Calculated properties

1. gas-phase dissociative electron attachment e⁻ + HfCl3(SMe) → HfCl2(SMe)⁻ + Cl: PBE0-D3(BJ)//ωB97X-D3(BJ) (remark: not checked against measurements; a ground state's spin is unsure) minimum energy thermochemically required for the reaction at 0 K 4.29 eV
2. 4H-carborundum (P63mc, #186), K_C, at the 2b Wyckoff position with 4 Si nearest neighbours, average distance 1.88 Å: HSE (remark: a lower state may be missing; a charge may not be stable; the host's gap may be too narrow) (4+/3+) CTL above the VBM 1.02 eV, (4+/3+) CTL below the CBM 2.11 eV, (3+/2+) CTL above the VBM 1.15 eV, (3+/2+) CTL below the CBM 1.99 eV
3. isolated neutral Sc–In atom pair, zero of energy at infinitely separated atoms, lowest electronic state obtained: scalar-relativistic Hartree-Fock (remark: not checked against measurements) energy relative to the separated atoms at R = 0.7 Å 589.1 eV, energy relative to the separated atoms at R = 0.8 Å 358.7 eV, energy relative to the separated atoms at R = 0.9 Å 230.5 eV, energy relative to the separated atoms at R = 1 Å 154.0 eV, energy relative to the separated atoms at R = 1.1 Å 105.4 eV, energy relative to the separated atoms at R = 1.2 Å 73.11 eV
4. bare Cu(111), one impact of a neutral 5 eV H atom, incident along the normal, aimed at a point 0.1 Å from the highest Cu atom, on a line that passes 0.10 Å from Cu at the top and 1.36 Å from Cu 2.1 Å below the top, slab at 0 K, depths below the host's highest atom, negative above it: r2SCAN molecular dynamics (remark: one trajectory, not a mean; leaves out the loss to the electrons, which may be larger) depth of the incident particle at 10.3 fs -2.05 Å
5. Lu5Pt3 (P63/mcm, #193), r2SCAN-relaxed structure: r2SCAN with spin–orbit coupling resistivity–mean free path product for transport along a, constant-λ approximation 27.6 ×10⁻¹⁶ Ω m², (ρ₀λ)_c, constant mean free path 15.8 ×10⁻¹⁶ Ω m², ρ×λ figure of merit (constant mean free path, from the isotropic average of the conductivity tensor) 22.1 ×10⁻¹⁶ Ω m²
6. In-Zn-O in the amorphous phase (In:Zn at. ratio 1:2), O atom (bonded to 1 In and 3 Zn at 1.94 to 2.12 Å) (the 3rd highest in coupling of 3 such), defect-free, melt-quenched sample 1: r2SCAN with semicore states (remark: such values missed their lab check; a learned potential made the glass) ¹⁷O C_Q -2.09 MHz
7. amorphous mixed oxide of indium, gallium and zinc in the atomic proportions 1:3:2, Ga atom (bonded to 4 O; 3.57 Å from the defect) at interstitial H (charge +1; as a hydroxyl; nearest metals Ga at 2.3 Å, Zn at 2.4 Å, Zn at 2.7 Å, Zn at 2.7 Å and Ga at 3.2 Å): HSE06 on r2SCAN geometries (remark: such values missed their lab check; a learned potential made the glass; the sign means little, as η is near 1) C_Q (e²qQ/h) of ⁷¹Ga 5.6 MHz
8. product complex of the gas-phase ligand exchange Rh(acac)(cod) + BH3 → RhH(cod) + BH2OC(CH3)(CHC(CH3)(O)), singlet; acac: acetylacetonate, cod: 1,5-cyclooctadiene: ωB97M-V//ωB97X-D3(BJ) (remark: not checked against measurements) H − H(separated reactants) at 298 K -111.6 kJ mol⁻¹